Calculations on KHBr2 in I4/mcm with SCAN yield a theoretical E_gap of 5.05 eV.